Calculated properties

Within HSE06@PBE, a (11-20)-oriented surface of MgCd₂SeTe₂ (space group P3m1) (film thickness 4.5 Å) is found to have a calculated smallest direct gap of 3.031 eV.
A (010)-oriented surface of orthorhombic NiGe (space group Pnma) (film thickness 5.1 Å) was studied in PET-OMat-S (machine-learned potential), where its surface energy equals 1.33 J/m2.
Within vdW-DF-cx, a film with its surfaces parallel to the (100) planes of HgIn₂ (~9 Å thick, outermost Hg replaced by Zn) (remark: doubtful) is found to have a density of states within about 0.2 eV of the Fermi level of 0.502 states/eV per atom.
A (010)-oriented surface of HfZrO₄ (space group P2₁/m) (film thickness 5.4 Å) was studied in PBE, where its ionization potential equals 6.55 eV.
SrPdPt (space group Imma) was studied in AM05 (remark: doubtful: it includes the strain energy of another functional's geometry), where its energy of mixing from SrPt2 and SrPd2 in the Fd-3m structure equals -5.894 meV/atom.
Sn_In (next to 4 Sb) in In₃PSb₂ (space group P3m1) (substituted fraction x = 1/12) was studied in optB88-vdW (remark: doubtful: it includes the strain energy of another functional's geometry), where its substitution energy equals 0.48 eV.
A 2D sheet of WMoS₄ (space group Pmma) (1 monolayer) was studied in LDA (remark: doubtful: it includes the strain energy of another functional's geometry), where its formation energy equals -1.03 eV/atom.
Within PBE, Fe substituting for Co in CoNiTi2O6 (space group R3) (1 in 4) is found to have a substitution energy of -0.58 eV.
Within r²SCAN, a (10-10) film of ZnTe (about 7 Å thick) is found to have an electron affinity of 3.15 eV.
A 2D sheet of rhombohedral GeSe (space group R3m) (1 monolayer) was studied in rev-vdW-DF2 (remark: doubtful), where its hole mass (harmonic mean over directions) equals 0.292 m_e.
A (010)-oriented surface of In₂GaPSb₂ (space group Imm2) (film thickness 20.0 Å) was studied in SCAN, where its work function equals 4.57 eV.
Within PBEsol, a (11-20)-oriented surface of Nb₂CSb MAX phase (film thickness 6.6 Å) is found to have a surface energy of 2.09 J/m2.
Within PBE, TiMo2NiGe8 (space group Pm) is found to have a formation energy of -0.15 eV/atom.
A (0001)-oriented surface of CoCu₂ (space group P-3m1) (film thickness 12.7 Å) was studied in PET-OMat-S (machine-learned potential), where its surface energy equals 1.50 J/m2.
Within PBE, Si₂CGe (space group R3m) is found to have a formation energy of 0.37 eV/atom.
A (11-20)-oriented surface of HfLiGa (space group P-6m2) (film thickness 11.0 Å) was studied in PBEsol, where its density of states within about 0.2 eV of the Fermi level equals 0.986 states/eV per atom.